DFT results

an independent-particle absorption spectrum (r²SCAN, shifted to HSE06's gap) predicts that AlSiTe3 (P-31m) has a calculated blueshift of the optical absorption onset from the electronic band gap of 0.47 eV, a birefringence (λ = 589 nm) of 0.733 and an index of refraction at 589 nm of 3.91. r²SCAN+rVV10 gives ClHMgS (P63mc) a theoretical density of 2.08 g cm⁻³, an E_hull (compound itself excluded from the hull) of 46 meV atom⁻¹ and a cohesive energy of 3.43 eV/atom. HSE06 gives O8SiSn3 (Immm) a calculated minimum direct energy gap of 3.37 eV. r2SCAN predicts that the (001) surface of CoRu6Si (P4/mmm) has a surface energy per unit area of 2.45 J/m^2. a photodiode's simulation (drift-diffusion, with HSE06's gap and AMSET on r²SCAN's bands) gives Bi2PbSe4 (R-3m) a photodiode 3 dB bandwidth of 8.98 GHz, an efficiency-bandwidth product of 8.98 GHz, a photodiode saturation current density of 2353.2 A/cm² and a quantum efficiency η at λ = 780 nm of 100 %. r2SCAN gives CsPrS2 (R-3m) an average volume per atom of 32.0 Å³/atom. r2SCAN gives Zn3Mo2O9 (P21/m) an ε(0) of 8.8. r2SCAN predicts that Hf5N3Zn2 (R-3m) has a theoretical density of 12.04 g cm⁻³, an E_hull (compound itself excluded from the hull) of 99 meV atom⁻¹, a cohesive energy of 6.16 eV/atom and a density of states at the Fermi level of 0.44 per eV per atom.